Simulation summary

Within GLLB-SC, Ga3PAsSb (space group Imm2) (+2.4% uniaxial strain along [001]) is found to have an electron effective mass of 0.05 m_0. Within DFT-PBEsol, Y2ScInN4 (space group R3m) (-1.5% (0001) biaxial strain) is found to have an electron effective mass of 0.35 m_0. LaYO3 (lanthanum yttriate) (space group C2/m) (-1% (001) biaxial strain) was studied in DFT-PBEsol (remark: doubtful), where its electron effective mass equals 1.29 m_0. Within DFT-PBE, Ba2SrTi3O9 (space group Cmmm) (at 12 GPa) is found to have an electron effective mass of 0.57 m_0.